Simulation summary

DFT-r2SCAN gives Sc8AsPS4 in Amm2 a mean bond length at the P site for 6-fold coordination of 2.724 Å.

DFT-r2SCAN gives a neutral W-on-Hf antisite (site 1 of 2) in Hf2WIrO8 in Cmm2 (24-atom cell) a D(E) averaged from about 0.4 eV below to about 0.4 eV above EF of 0.355 states/eV per atom.

DFT-r2SCAN gives Pb4CdSe2STe2 in Cm a harmonic mean of the directional hole effective masses of 0.258 m₀ and an energy of mixing ΔE_mix (reference states: Pb4CdSe3Te2 and Pb4CdS3Te2, both in space group R-3m) of 1.070 meV atom⁻¹.

DFT-PBEsol predicts that a neutral tellurium vacancy defect (Vac_Te) (site 5 of 6) in Zn7SeTe6 in R3m (42 atoms per supercell, pure elements as reference) has a formation energy E_f of 3.16 eV.

MACE-MPA-0 (machine-learned potential) gives La4Pd3Rh in Cm a bulk modulus of 63 GPa.

DFT-PBEsol predicts that a neutral zirconium vacancy defect (Vac_Zr) in PdZrF6 in R-3 (supercell of 32 atoms) has an average outward relaxation of the first-neighbor shell around the defect of 0.320 Å and a maximum atomic displacement in the host lattice of 0.332 Å.

DFT-PBEsol gives the (100) face of Rh8Cu in I4/mmm (8.0-Å-thick slab) a vacuum work function of 4.58 eV.

DFT-PBEsol gives the (0001) face of Pd3In in P63/mmc (9.1-Å-thick slab) (remark: doubtful) a D(E) averaged from about 0.2 eV below to about 0.2 eV above EF of 1.064 states/eV per atom.

SOGGA gives Fe substituting for Hf in HfPt2Ni in P4/mmm (1 in 8) (remark: doubtful: it includes the strain energy of another functional's geometry) a substitution energy E_sub of 3.06 eV.

DFT-PBEsol gives a hafnium dopant on a lanthanum site (Hf_La) in La2Pd4GaAl3 in C222 (substitution level 1/6) a substitution energy E_sub of 1.62 eV.

DD-r2SCANH predicts that a nickel dopant on a beryllium site (Ni_Be) in wurtzite beryllium monoxide in P63mc (substitution level 1/36) has a total magnetic moment per cell of 2 Bohr magnetons and a maximum local spin moment of 1.751 Bohr magnetons.

r2SCAN+D3(BJ) predicts that Zr substituting for Ti (next to 3 Se and 3 Te) in Ti2Pd3Te8Se2 in P3m1 (1 in 6) has a lattice constant a of 3.909 Å, a c-axis length of 28.64 Å, an average of the 6 shortest interatomic distances from the doping site of 2.808 Å and a relative change in volume per atom of 0.900 %.